Within r2SCAN, SrNi2P2 (I4/mmm) is found to have a density of 5.27 g/cm3, an energy relative to the most stable decomposition products of -1 meV/atom, a cohesion energy of 4.45 eV/atom and a DOS at E_F of 0.59 per eV per atom.

Within a calculation of effective masses (r2SCAN on HSE06+D3's structure, without spin-orbit coupling), Pb3Sb2Se5Br2 (P-3m1) is found to have an average effective mass of holes of 0.74 m_0, a m*_DOS,e of 0.37 m_0, an effective electron mass m_n* in the direction of lowest mass of 0.15 m_0, a largest principal value of the conduction-band effective mass tensor of 38.15 m_0, an interband spacing to the next-higher band at the electron band edge of 0.69 eV and a m*_DOS,h of 2.13 m_0.

Within r2SCAN, NaLuSi (F-43m) is found to have an average sound velocity v_m of 2.76 km s⁻¹, a maximum speed of sound in any direction of 4.45 km s⁻¹, a min. single-crystal sound speed (all directions) of 2.35 km s⁻¹, a longitudinal acoustic impedance of the polycrystalline aggregate of 20.9 MRayl and a minimum lattice thermal conductivity at 300 K (Cahill model) of 0.56 W/m·K.

Ba2AcN2 (P-3m1) was studied in r2SCAN+rVV10, where its volume equals 29 Å^3/atom.

RbHg2TaF8 (P-31c) was studied in HSE06, of the electrons alone, at long wavelengths, where its birefringence magnitude equals 0.123 and its n equals 1.427.

SrCaPd2 (Fm-3m) was studied in r2SCAN, where its density equals 6.01 g/cm3, its energy relative to the most stable decomposition products equals 70 meV/atom, its cohesion energy equals 3.59 eV/atom and its DOS at E_F equals 0.34 per eV per atom.

Within r2SCAN, Na2ThTi3O9 (Pnma) is found to have a volume of 12 Å^3/atom.

Within HSE06, Ra2LuTaO6 (Fm-3m) is found to have a calculated smallest valence-to-conduction band separation at the same k-point of 5.16 eV, a density of 9.90 g/cm3 and an energy relative to the most stable decomposition products of -89 meV/atom.

Within r2SCAN+D3, Ba2N2Te (C2/m) is found to have a calculated electronic band gap of 0.0 eV.

Within r2SCAN+rVV10, ThReCN2 (P4/mmm) is found to have a calculated electronic band gap of 0.0 eV.

GaGeSiP (R3m) was studied in r2SCAN, where its heat of formation equals -0.2 eV/atom.

Experiment gives SnO (P4/nmm) a band gap of 0.7 eV (indirect, approximate). tin monoxide (P2_1/c) (start: r²SCAN) was studied in GW (G0W0@r2SCAN), where its calculated electronic band gap equals 2.3 eV.

Ti2MoCd (P4/mmm) was studied in isotropic Eliashberg theory in PBEsol, where its T_c (isotropic Migdal–Eliashberg) equals 0.9 K.

NaLi3I4 (Pca2_1) was studied in r2SCAN, where its high-frequency dielectric constant equals 2.93.

Within r2SCAN, thortveitite-type magnesium pyrophosphate (remark: without LO-TO splitting) is found to have a top zone-centre optical mode of 1141 cm-1.

Within r2SCAN+rVV10, Y3C2 (P-3m1) is found to have a volume of 21 Å^3/atom.

Within r2SCAN, ScIrSi2 (Pnma) is found to have a total magnetic moment per atom of 0.0 Bohr magnetons per atom.

Within PBEsol, RaSr2Ca (P4/mmm) is found to have a total magnetic moment per atom of 0.0 Bohr magnetons per atom.

Within PBEsol, at 300 K with vibrations, Th2OsGe2 (C2/m) is found to have a vibrationally corrected PBEsol equilibrium volume at 300 K of 22.59 Å^3/atom.

Within r2SCAN, from the optical spectrum, LiMg2Pt3Sb3 (Imm2) is found to have an intraband plasma frequency of 6.12 eV.

Within r2SCAN, LiMg2Sn2 (R-3m) is found to have a calculated electronic band gap of 0.0 eV.

Within r2SCAN, La3TlH (Pm-3m) is found to have a total magnetic moment per atom of 0.4 Bohr magnetons per atom.

Within r2SCAN+rVV10, for the best-conducting or the mean polarisation, Li4SnSb3 (P4/mmm) is found to have an energy ħω_pl of the lowest plasma resonance (highest-conductivity or mean polarisation) of 14.33 eV.

BaGa4B5 (P4/mmm) was studied in r2SCAN, where its volume equals 14 Å^3/atom.